* Sc<sub>3</sub>Zn<sub>4</sub>Si<sub>2</sub> in P31m, no. 157: HSE06 hybrid DFT DOS within ~0.4 eV of E<sub>F</sub> 0.292 states/eV per atom
* ZnSnAsSb in Cc, no. 9: r2SCAN meta-GGA ΔE<sub>f</sub> -0.17 eV/atom
* PtPd9Sn2 in P4/mmm, In substituting for Sn, 1 in 4: OFR2 DOS within ~0.4 eV of E<sub>F</sub> 0.951 states/eV per atom
* wolframite InTaO4 in P2/c, Pd substituting for Ta, 1 in 4: DFT (PBEsol) substitution energy E<sub>sub</sub> 10.40 eV